Simulation summary

Within DFT-PBEsol, alpha-tantalum hemicarbide (under uniaxial strain of +1% in the [0001] direction) is found to have an a-axis length of 3.089 Å, a lattice parameter c of 4.970 Å, a mass per unit volume of 15.12 g cm⁻³, a mean nearest-neighbour (NN) spacing of 2.180 Å, a shortest Ta nearest-neighbour distance of 2.180 Å and a maximum first-shell bond length around tantalum of 2.180 Å. Measurements on unstrained Ta2C (P-3m1) find a density of 15.1 g/cm³ (298 K). Measurements on unstrained Ta2C (β, hexagonal, P-3m1) find a = 3.103, c = 4.938 Å.